Computed values

We ran LAK on r²SCAN geometries on BAs (F-43m) with a substitutional tin concentration of 2.3×10²¹ cm⁻³ (6.25% of the boron sublattice) (regularly spaced neutral dopants, constrained to the pristine r2SCAN cell, no SO coupling) (remark: the same calculation in HSE06 missed its lab check) and found that its calculated dopant-induced band-gap change ΔE$_{g}$ between host-derived band edges is -0.253 eV.
We ran HSE06-D3(BJ)//r²SCAN+rVV10 on the reaction O-H* + SiH3Me → O-SiH2Me* + H2 (first ligand exchange) on hydroxylated m-HfO$_{2}$($\bar{1}$11) with 2.3 terminal and 2.3 bridging OH per nm² (1.31 nm² surface cell) (remark: r2SCAN+rVV10 missed its lab check on barriers) and found that its ΔE‡ relative to the adsorbed reactants is 0.79 eV, its E$_{TS}$ relative to the separated reactants is 0.09 eV, its activation barrier for the reverse reaction, starting from the adsorbed products is 1.39 eV and its effective barrier with desorption included (largest climb from any state to a later one along the reaction path) is 0.79 eV.
When a Zn atom (bonded to 4 O; 3.32 Å from the defect) at an O vacancy holding one H (charge -1; as H on metal; the missing O was bonded to 4 Zn; nearest metals Zn at 1.7 Å, Zn at 1.7 Å, Zn at 1.9 Å, Zn at 2.3 Å and Zn at 3.2 Å) in amorphous In-Zn oxide (In:Zn = 1:2) is calculated with r2SCAN meta-GGA (remark: such values missed their lab check; a learned potential made the glass; it may ionize in a larger cell; metals trap two of the electrons, and in HSE06 such forms are almost never as stable as charge +1; the sign means little, as η is near 1), the C_Q(⁶⁷Zn) is -26.9 MHz and the asymmetry parameter of the nuclear quadrupole interaction is 0.96.
When an O atom (bonded to 3 In and 1 Zn; 3.34 Å from the defect) at interstitial H (charge +1; as a hydroxyl; nearest metals Zn at 2.5 Å, In at 2.7 Å, Zn at 2.7 Å, In at 2.8 Å and In at 3.5 Å) in amorphous In-Ga-Zn-O (In:Ga:Zn = 2:1:2) is calculated with LAK on r²SCAN geometries (remark: such values missed their lab check; a learned potential made the glass; includes a lasting rearrangement of the glass), the NQCC C_Q for ¹⁷O is -2.03 MHz.
When an In atom (bonded to 6 O at 2.09 to 2.62 Å) in a-In-Ga-O (cation ratio In:Ga = 1:2) (quenched, defect-free, sample ID 3) is calculated with r²SCAN with semicore states (remark: such values missed their lab check, which had only other elements; a learned potential made the glass), the ¹¹⁵In C_Q is 300 MHz.
When rutile TiO2 with 1 Zn for Ti and 2 Sb for Ti in 16 formula units (lowest arrangement found, stress-free, space group P1, the ideal rutile cell's axes a ≤ b, single domain at 0 K and fixed strain) is calculated with DFT (PBEsol) (remark: the same calculation in r2SCAN+rVV10 missed its lab check; the rutile cell can't hold a distortion that may lower it; functionals disagree on whether it's polar; the cell is polar, so this may be a frozen ferroelectric's response; undoped rutile TiO2 comes out much too soft), the ΔD/(ε$_{0}$ ΔE) along c between E = ±1 MV/cm is 294, the polarization change ΔP from 0 to 1 MV/cm along the stiffer of the ±c directions is 24.93 μC/cm2, the stored energy density U for a 1 MV/cm field in the less polarizable sense of the c axis is 7.68 J/cm³, the change in c-axis polarization on applying 1 MV/cm along c with the softer polarity is 26.95 μC/cm2 and the capacitive energy density at a c-axis field of 1 MV/cm (dielectrically softer polarity) is 8.97 J/cm³.
When the point defect $\mathrm{Fe_{Mg}}$ in B1 magnesium monoxide (charge +2, spin 2, about D4h symmetry, nucleus: Mg with 6 O at 2.05 to 2.16 Å, 3.01 Å from the atom with the most spin, mean of 8 alike) is calculated with r²SCAN on HSE06 geometries, the ²⁵Mg quadrupolar coupling constant C$_{Q}$ is 2.38 MHz and the atomic spin population (Voronoi partitioning) is 0.001 electrons.
We ran rev-vdW-DF2 on near-surface diffusion of H away from the bulk in Co/Si-terminated CoSi$_{2}$(110) (9.9 H/nm² adlayer (8 per cell), initial state: weakest-bound atom at its most stable site up to 2.15 Å deep, final state: at its most stable surface site, others adsorbed throughout) (remark: not checked against measurements; rough, as the saddle is mainly a motion of other atoms; the saddle leads to a state with another adatom moved) and found that its ΔE$_{ZPE}$ (transition state minus initial state) is -0.02 eV and its rate prefactor ν at 300 °C is 9.7e+12 s⁻¹.